With hybrid DFT (HSE06), we obtain for ClCsO2 (Cmcm) a calculated band gap of 4.20 eV.

Calculations on Ag2HgSnS2Te2 (Fmm2) with hybrid DFT (HSE06) yield a calculated band gap of 0.30 eV.

Calculations on the Ag3CoCu2(11-20) surface (P3m1) (slab thickness = 4.1 Å) with PBEsol+DMFT yield a calculated band gap of 0.00 eV.

Calculations on Ag2Ca3 (P4/mbm) with hybrid DFT (HSE06) yield a calculated band gap of 0.00 eV.

Calculations on SrH4N2 (I41/amd) with DFT (r2SCAN) yield a calculated band gap of 2.79 eV.

With hybrid DFT (HSE06), we obtain for the GaO4Rh(100) surface (I41md) (slab thickness = 9.5 Å) a calculated band gap of 0.00 eV.

With hybrid DFT (HSE06), we obtain for the L12 Rh3Sc(111) surface (slab thickness = 6.7 Å) a calculated band gap of 0.00 eV.

With HSE12s, we obtain for O6SbScSr2 (P21/c) a calculated band gap of 6.21 eV.